DFT results

Tl4As3 (R-3m)
functional: DFT (PBEsol)
calculated energy band gap: 0.0 eV